Calculated properties

[DFT (PBEsol)] CsLiS (space group P63/mmc), (11-20) surface, 8.5 Å film: E_vac − E_VBM = 3.69 eV
[DFT-LDA] WSeTe (space group P3̄m1, no. 164), freestanding sheet, number of layers: 3 (remark: doubtful): E_vac − E_VBM = 5.09 eV
[DFT (PBE)] ZnAl2Se4 (space group I-4), neutral Al vacancy (site 1 of 2), 35-atom cell, from the pure elements: defect formation energy = 3.83 eV
[optB88-vdW] Mg₂MoN₂Cl (space group P6̄m2, no. 187), point defect Bi_Mo, 1 out of 4: electronic density of states near the Fermi level (within about 0.4 eV) = 0.217 states/eV per atom
[SevenNet-0+D3(BJ) (machine-learned potential)] MoSSe (space group P6̄m2, no. 187), neutral point defect V_Mo (next to 6 Se), 24 atoms per supercell, pure elements as reference: defect formation energy = 3.76 eV
[MACE-MPA-0 (machine-learned potential)] HfNbO₄ (010) (space group Pmmn, no. 59), 7.2 Å slab: E_surf = 0.76 J/m²
[SevenNet-l3i5 (machine-learned potential)] La2ScAlO6 (space group R-3) (remark: doubtful: the cell is unstable against strain in DFT): elastic constant C44 = 64.09 GPa
[SevenNet-0 (machine-learned potential)] alpha-quartz SiO2 (space group P3121), (0001) surface, 9.2 Å film: E_surf = 2.21 J/m²; vs measured: SiO2 (quartz, P3121): mean surface energy 0.78 J/m² (powder)
[DFT (PBE)] Ag₂Cd (space group Immm, no. 71): volume per atom = 18.9 Å³/atom
[rSCAN] R8 germanium, point defect Si_Ge (site 1 of 2), 1 out of 32: electronic density of states near the Fermi level (within about 0.4 eV) = 0.099 states/eV per atom
[LAK] spinel cadmium indium oxide (space group Fd3̄m, no. 227), neutral point defect V_Cd, 28 atoms per supercell, pure elements as reference (remark: doubtful: it includes the strain energy of another functional's geometry): defect formation energy = 6.56 eV
[PET-MAD-S 1.6 (machine-learned potential)] Ga₁₀AlInP₁₀As₂ (space group P1, no. 1), point defect Si_P (site 9 of 10), 1 out of 10: ΔE_sub = 1.15 eV
[DFT (PBEsol)] cubic double perovskite barium yttrium niobate (110), 6.0 Å slab: avg. NN distance r_NN = 2.101 Å, film thickness (nucleus to nucleus) = 5.072 Å, minimum nearest-neighbour distance = 1.828 Å
[SevenNet-l3i5 (machine-learned potential)] ordered Si₀.₅Ge₀.₅ (space group P3̄m1, no. 164), neutral point defect Ge_Si (next to 4 Si), -1.2% biaxial (0001) strain, 32-atom supercell, Si-rich conditions: defect formation energy = -0.14 eV
[DFT-LDA] Au₂Cu₂InSn (100) (space group I4mm, no. 107), 8.0 Å slab: work function φ = 4.83 eV
[DFT (PBEsol)] HgZn₄Se₃Te₂ (112̄0) (space group R3m, no. 160), 6.2 Å slab: electron affinity (EA) = 3.86 eV
[MACE-MPA-0 (machine-learned potential)] YCo₂Ge₂ (space group I4/mmm, no. 139): E_f = -0.62 eV per atom
[DFT (PBE)] Ni₃In₂Sb₂ (space group Cm, no. 8), point defect Co_Ni (next to 3 In, 2 Ni and 3 Sb), doped with 16.7% cobalt: electronic density of states near the Fermi level (within about 0.4 eV) = 0.554 states/eV per atom
[DFT (PBE)] PbSnSTe (space group R3m), (11-20) surface, 4.4 Å film: E_vac − E_VBM = 4.70 eV
[PBE+D3(BJ)] MoCrO₅S (space group Pm, no. 6), freestanding sheet, number of layers: 2 (remark: doubtful): avg. NN distance r_NN = 1.720 Å, vertical distance between the top and bottom atoms = 9.487 Å, mean layer spacing = 5.172 Å
[DFT (PBEsol)] FeSi-type rhenium monosilicide, point defect Ru_Re, 1 out of 16: electronic density of states near the Fermi level (within about 0.4 eV) = 0.590 states/eV per atom
[PBE+D3(BJ)] TiMoS4 (space group P-6m2), neutral Mo vacancy, 24-atom cell (remark: doubtful): electronic density of states near the Fermi level (within about 0.4 eV) = 0.536 states/eV per atom
[r2SCAN meta-GGA] yttrium orthoniobate (space group P2/c, no. 13), point defect N_O (4-fold site), doped with 6.25% nitrogen: total spin magnetic moment of the cell = 1 μ_B, largest single-site spin moment (m_max) = 0.514 μ_B
[PET-OMat-S (machine-learned potential)] zinc-blende germanium carbide (space group F4̄3m, no. 216): alloy formation energy referenced to the Fd3̄m phases of carbon and germanium = 366.2 meV per atom